DFT results

r2SCAN run on WCrCo2 (P4/mmm, #123), W-site Hf, sublattice concentration 1/8 finished: density of states within about 0.4 eV of the Fermi level = 0.838 states/eV per atom
r2SCAN+SOC run on AuSn3Te4 (R3m, #160), neutral Te-on-Sn antisite defect (site 1 of 3), periodic cell with 32 atoms finished: density of states within about 0.4 eV of the Fermi level = 0.324 states/eV per atom
PBEsol run on WTaPt2 (C2/m) finished: density of states within about 0.4 eV of the Fermi level = 0.651 states/eV per atom
optB86b-vdW run on La2ScIr4Sb3 (C222, #21) finished: density of states within about 0.4 eV of the Fermi level = 0.649 states/eV per atom
r2SCAN run on Ca2Rh3Al (R-3m, #166) finished: density of states within about 0.4 eV of the Fermi level = 0.581 states/eV per atom
r2SCAN+SOC run on Sc3PtGa2Al3 (P-62m, #189), neutral Al interstitial, periodic cell with 27 atoms finished: density of states within about 0.4 eV of the Fermi level = 0.361 states/eV per atom
WC run on La2Co5B4 (Fmmm, #69), Co-site Rh (site 2 of 3), sublattice concentration 1/15 finished: density of states within about 0.4 eV of the Fermi level = 0.486 states/eV per atom
r2SCAN+SOC run on Mg2Pt9Ag (P4/mmm, #123), Mg-site Li, sublattice concentration 1/4 finished: density of states within about 0.4 eV of the Fermi level = 0.745 states/eV per atom